{"compound": "Zn-doped (10-12)[1-210] symmetric tilt grain boundary in hcp Ru", "system": "solute coverage of 1.46 nm⁻²", "method": "PBEsol", "remark": "the same calculation in r2SCAN missed its lab check", "ΔE_seg of the lowest-energy segregation site vs. the most stable bulk Ru site (negative = favourable) [eV]": -0.59}